DFT results

[r²SCAN+U] monoclinic Fr1 I6 U1 [C2, #5]: mh* (∥ b) = 0.97 m_0, hole effective mass mh* at 13° to the [101̄] axis = 2.6 m_0, hole effective mass mh* at 16° to the [101] axis = 4.5 m_0
[r2SCAN meta-GGA] Ga2GeS4 [Cccm]: effective mass of holes in the c direction = 0.27 m_0, mh* (∥ b) = 1.1 m_0, hole effective mass along the a axis = 2.1 m_0